DFT results

Calculations on a thin film exposing the (110) face of Ti1 V2 (approximately 9 Å thick) with MS-PBEl yield a calculated bandgap energy of 0.00 eV.